Computed values

DFT (r2SCAN) predicts that cubic Laves phase EuPd₂ has a volume of 19.5 Å³ per atom.
DFT (r2SCAN) predicts that tetragonal Ru₂PdGa₃ (space group P4/mmm, #123) has a volume of 13.8 Å³ per atom.
r2SCAN+U+rVV10 gives trigonal Rb₃GaCr₂Cl₉ (space group P3̄m1, #164) a volume of 24.9 Å³ per atom.
DFT (r2SCAN) predicts that rhombohedral LaZr₃F₁₅ (space group R3m, #160) has a volume of 14.5 Å³ per atom.